Computed values

Crystal & Space group & Case & Theory & Remark & Result \\
\hline
KNaWO2F4 & P4/nmm & neutral O vacancy (site 1 of 2), 36-atom cell & GGA-PBEsol & doubtful: the moment doesn't fit the electron count, so bands are partly filled on this k-mesh & net μ_spin per cell 1.419 μ_B; max. atomic spin moment ms 0.403 μ_B \\
CaB2S4 & Cccm & Sc substituting for Ca, 1 in 6 & BEEF-vdW & - & net μ_spin per cell 0.999 μ_B; max. atomic spin moment ms 0.633 μ_B \\
Cd2SeTe & Pmm2, orthorhombic & neutral Cd vacancy defect (site 5 of 6), supercell size: 24 atoms & GGA-PBEsol & doubtful & net μ_spin per cell 0.275 μ_B; max. atomic spin moment ms 0.035 μ_B \\
wolframite indium niobate & - & Mo substitutional on In, 1 out of 4 & r²SCAN & - & net μ_spin per cell 3 μ_B \\
Cu2HfSe3 & P2_1/m, monoclinic & neutral antisite Cu on the Hf sublattice, supercell size: 24 atoms & v2-sregTM & doubtful: the moment doesn't fit the electron count, so bands are partly filled on this k-mesh & net μ_spin per cell 0.549 μ_B; max. atomic spin moment ms 0.044 μ_B \\
Cs2MgPb & Cmcm, orthorhombic & neutral Cs vacancy defect, supercell size: 32 atoms & HSE06 & - & net μ_spin per cell 1 μ_B; max. atomic spin moment ms 0.114 μ_B \\
orthorhombic LaInO3 & Pnma & Ca substituting for La, 1 in 8 & r²SCAN+rVV10 & doubtful: the moment doesn't fit the electron count, so bands are partly filled on this k-mesh & net μ_spin per cell 0.635 μ_B; max. atomic spin moment ms 0.036 μ_B \\
Hf2Zr2S5Se3 & P3m1 & As substituting for S (site 5 of 5), 1 in 15 & GGA-PBEsol & doubtful & net μ_spin per cell 0.123 μ_B; max. atomic spin moment ms 0.058 μ_B \\
CsAgZrF6 & P312, trigonal & neutral H interstitial, supercell size: 27 atoms & GGA-PBEsol & - & net μ_spin per cell 1 μ_B; max. atomic spin moment ms 0.169 μ_B \\
CuGa2AsSe2 & I-4m2, tetragonal & Bi substitutional on Se, 1 out of 10 & vdW-DF2 & doubtful: the moment doesn't fit the electron count, so bands are partly filled on this k-mesh & net μ_spin per cell 0.547 μ_B; max. atomic spin moment ms 0.171 μ_B \\
InGa2Al4N7 & R3m, rhombohedral & neutral Al vacancy defect (site 4 of 4), supercell size: 42 atoms & GGA-PBEsol & doubtful: the moment doesn't fit the electron count, so bands are partly filled on this k-mesh & net μ_spin per cell 2.125 μ_B; max. atomic spin moment ms 0.559 μ_B \\
Li2O & Fm-3m & Sc substituting for Li, 1 in 32 & WC & doubtful: the moment doesn't fit the electron count, so bands are partly filled on this k-mesh & net μ_spin per cell 1.707 μ_B; max. atomic spin moment ms 0.453 μ_B \\
Cs2Ca2PAs & P4mm, tetragonal & La substitutional on Ca, 1 out of 8 & r²SCAN+D4 & doubtful & net μ_spin per cell 0.000 μ_B; max. atomic spin moment ms 0.000 μ_B \\
Ag4CdGe2S7 & Cc, monoclinic & Ni substitutional on Ag (site 4 of 4), 1 out of 8 & r²SCAN+rVV10 & - & net μ_spin per cell 1 μ_B; max. atomic spin moment ms 0.897 μ_B \\
Sr3Lu4O9 & R3, rhombohedral & Ti substitutional on Lu (site 3 of 4), 1 out of 8 & GGA-PBEsol & - & net μ_spin per cell 1 μ_B; max. atomic spin moment ms 0.635 μ_B \\
Sr3Hf3HO8 & I4, tetragonal & far configuration & BEEF-vdW & doubtful: the moment doesn't fit the electron count, so bands are partly filled on this k-mesh & net μ_spin per cell 1.251 μ_B; max. atomic spin moment ms 0.211 μ_B \\
AgNCO & P2_1/m, monoclinic & Sb substitutional on O, 1 out of 8 & r²SCAN+D3(BJ) & - & net μ_spin per cell 1 μ_B \\
Sn3GeS3Se5 & P3m1 & neutral Se vacancy (site 3 of 5), 48-atom cell & LDA & doubtful & net μ_spin per cell 0.195 μ_B; max. atomic spin moment ms 0.048 μ_B \\
hexagonal Cs2NaGaF6 & - & Hg substitutional on Na, 1 out of 4 & r²SCAN+D4 & - & net μ_spin per cell 1 μ_B; max. atomic spin moment ms 0.351 μ_B \\
cadmium cyanamide (CdCN2) & R-3m, rhombohedral & Au substitutional on Cd, 1 out of 8 & GGA-PBEsol & doubtful: the moment doesn't fit the electron count, so bands are partly filled on this k-mesh & net μ_spin per cell 0.875 μ_B; max. atomic spin moment ms 0.329 μ_B \\
CoPtF6 & R-3, rhombohedral & Ga substitutional on Co, 1 out of 4 & r²SCAN+rVV10 & - & net μ_spin per cell 8 μ_B; max. atomic spin moment ms 2.708 μ_B \\
In2GaP3 & R3, rhombohedral & neutral Ga vacancy defect (site 1 of 2), supercell size: 24 atoms & PBEsol+D3(BJ) & doubtful: the moment doesn't fit the electron count, so bands are partly filled on this k-mesh & net μ_spin per cell 1.297 μ_B; max. atomic spin moment ms 0.114 μ_B \\
La2Ti2SiO9 & C2/m & Hf substituting for La (19-fold site), 1 in 4 & HSE06 & doubtful & net μ_spin per cell 0.000 μ_B; max. atomic spin moment ms 0.366 μ_B \\
WMo2Se2Te4 & P-6m2, hexagonal & neutral H interstitial, supercell size: 36 atoms & OFR2 & doubtful & net μ_spin per cell 0.250 μ_B; max. atomic spin moment ms 0.089 μ_B \\